[DFT-PBEsol] Zn₄SSe₂Te (space group P4/mmm): formation energy = -0.35 eV per atom
[DFT-HSE06] Ag₂InSn (space group Amm2): density of states within about 0.2 eV of the Fermi level = 0.253 states/eV per atom, mean Fermi velocity = 10.75 10⁵ m/s
[DFT-HSE06] Ag₃Tl₃TeSe₅ (space group Cm): theoretical band gap = 0.00 eV
[DFT-HSE06] BaFeO₃ (space group Pm-3m), ε_biax = -2.25% in the (001) plane, all other strains zero: theoretical band gap = 0.00 eV